Q: What does LDA give for HfTe2 (space group P63mc) (+1.6% biaxial strain in the (0001) plane)?
A: The calculated energy band gap is 0.0 eV.

Q: What does TASK give for Ba4Au2SbP (space group P2/m)?
A: The calculated energy band gap is 1.2 eV.

Q: What does HSEsol give for Al9Y3N2 (space group P-3m1, no. 164)?
A: The calculated energy band gap is 0.0 eV.

Task: estimate the HSE06 result for YbPt5 (space group Cm, no. 8) (+1% biaxial strain in the (001) plane).
Answer: calculated energy band gap 0.0 eV

Task: estimate the HSE06 result for TaVGe (space group Imma, no. 74).
Answer: bulk modulus 211 GPa

Task: estimate the rev-vdW-DF2 result for niobium ditelluride (space group P-6m2, no. 187) (-3% uniaxial strain along [1-100]).
Answer: mean density of states in a window of roughly ±0.4 eV centred on E_F 0.778 states/eV per atom

Task: estimate the r²SCAN+D3(BJ) result for BaP2O4H4 (space group Ccce, no. 68) (-0.5% uniaxial strain along [001]).
Answer: hole effective mass m_h* harmonically averaged over directions 1.514 mₑ

Task: estimate the SevenNet-l3i5 (machine-learned potential) result for Pb2CdO3 (space group I4/mmm, no. 139).
Answer: lowest zone-center optical phonon frequency (negative if imaginary) -132.7 1/cm